- carbon (Fd-3m, No. 227), cleavage on the (111) plane: r²SCAN (remark: this method missed its lab check; leaves out plastic flow and lattice trapping) mode I Griffith fracture toughness 3.01 MPa m^0.5
- La2O3 (P-3m1), cleavage on the (0001) plane, A-type structure: r²SCAN (remark: this method missed its lab check; leaves out plastic flow and lattice trapping) Griffith K_Ic for the least tough crack-front direction 0.428 MPa m^0.5, maximum Griffith mode-I fracture toughness over crack-front directions 0.446 MPa m^0.5
- gallium phosphide (F-43m, No. 216), cleavage on the (110) plane: r²SCAN (remark: this method missed its lab check; leaves out plastic flow and lattice trapping) Griffith K_Ic for the least tough crack-front direction 0.51 MPa m^0.5, maximum Griffith mode-I fracture toughness over crack-front directions 0.54 MPa m^0.5
- lithium fluoride (Fm-3m, No. 225), cleavage on the (100) plane: r²SCAN (remark: this method missed its lab check; leaves out plastic flow and lattice trapping) Griffith K_Ic for the least tough crack-front direction 0.357 MPa m^0.5, maximum Griffith mode-I fracture toughness over crack-front directions 0.361 MPa m^0.5
- ruthenium (P6_3/mmc, No. 194), cleavage on the (01-12) plane: r²SCAN (remark: this method missed its lab check; leaves out plastic flow and lattice trapping) Griffith K_Ic for the least tough crack-front direction 1.91 MPa m^0.5, maximum Griffith mode-I fracture toughness over crack-front directions 1.94 MPa m^0.5
- cobalt aluminide (Pm-3m, No. 221), cleavage on the (111) plane: r²SCAN (remark: this method missed its lab check; r2SCAN probably overstates the clean faces' magnetism; leaves out plastic flow and lattice trapping) mode I Griffith fracture toughness 1.43 MPa m^0.5
- tantalum nitride (P-6m2, No. 187), cleavage on the (10-10) plane, WC-type: r²SCAN (remark: this method missed its lab check; leaves out plastic flow and lattice trapping) Griffith K_Ic for the least tough crack-front direction 1.60 MPa m^0.5, maximum Griffith mode-I fracture toughness over crack-front directions 1.65 MPa m^0.5
- WSi2 (I4/mmm), cleavage on the (112) plane, C11b structure: r²SCAN (remark: this method missed its lab check; leaves out plastic flow and lattice trapping) Griffith K_Ic for the least tough crack-front direction 1.57 MPa m^0.5, maximum Griffith mode-I fracture toughness over crack-front directions 1.62 MPa m^0.5